Calculated properties

CS14 [R-3m], at a pressure of 1.5 GPa | r²SCAN+D3(BJ) | hole effective mass (harmonic mean over directions) 2.466 m_0
Si2CN4 [Aea2], +1% uniaxial strain along [010] | DFT-HSE06 (remark: doubtful) | hole effective mass (harmonic mean over directions) 1.969 m_0